Computed values

HSE06 run on YAuO2 in R-3m, (11-20) surface, 12.4 Å film finished: valence band maximum below the vacuum level = 5.1 eV
HSEsol run on AgInS2 in Pna21, (100) surface, 10.5 Å film finished: valence band maximum below the vacuum level = 6.4 eV